First-principles data

crystal, symmetry, theory, result
Dy2Fe5B4, Fmmm, r2SCAN+DMFT at 600 K with a fixed double counting, relative resistivity variation (assumed scattering rate 1/τ → 0.1/τ) 28 %; DMFT-calculated S²/ρ in the PM phase at 600 K 0.0 μW/(cm K²); κe(600 K) from paramagnetic DMFT 11.9 W/mK
NaGaO2, Pna21, hybrid DFT (HSE06), total magnetic moment per atom 0.00 μ_B/atom